Q: What does transition-state theory on rev-vdW-DF2//r2SCAN+rVV10 give for the reaction [C2H3O2]* + MoOCl4 → Cl* + [C2H3O2]MoOCl3 at a full inhibitor layer of acetic acid (bound by AcOH + OH* → C2H3O2* + H2O; 3.4 per nm²) on amorphous SiO2 with 4.1 OH per nm² (1.45 nm² cell, gas at 10 Pa) (remark: not checked against measurements; an unconfirmed saddle; one patch of a glass that a learned potential made; the slab has a lower form; with estimated vibrations)?
A: The log10 of the net turnover frequency in s⁻¹ at 250 °C, neglecting competing reactions is -9.1, the log10 of the net turnover frequency in s⁻¹ at 400 °C, neglecting competing reactions is -7.3 and the log10 of the net turnover frequency in s⁻¹ at 550 °C, neglecting competing reactions is -6.2.

Q: What does transition-state theory on HSE06-D3(BJ)//r2SCAN+rVV10 give for the reaction O-H* + GaMe3 → O-GaMe2* + CH4 (GaMe3 = trimethylgallium) at a full inhibitor layer of aniline (bound by aniline + OH* → C6H6N* + H2O; 4.5 per nm²) on a-Al₂O₃ slab with 7.2 surface OH per nm² (at a gas pressure of 10 Pa, in a 1.11 nm² simulation cell) (remark: not checked against measurements; one patch of a glass that a learned potential made; the slab has a lower form; with estimated vibrations)?
A: The log10 of the net turnover frequency in s⁻¹ at 150 °C, neglecting competing reactions is -16.8, the log10 of the net turnover frequency in s⁻¹ at 250 °C, neglecting competing reactions is -14.2 and the log10 of the net turnover frequency in s⁻¹ at 350 °C, neglecting competing reactions is -12.5.